Calculated properties

crystal; space group; functional; excess enthalpy over a mechanical mixture of I4̄2m AgCd₂GaS₄ and I4̄2m AgCd₂GaSe₄ [meV per atom]
orthorhombic AgCd₂GaS₂Se₂; Fmm2; vdW-DF3-opt2; 4.825